Calculated properties

## CaZn₃RuO₆ (R3̄c)
DFT (PBEsol) results
remark: doubtful: the cell and its end members may not have kept one structure
E_mix (ref. Ca₄RuO₆ and Zn₄RuO₆, both R3̄c): 64.67 meV atom⁻¹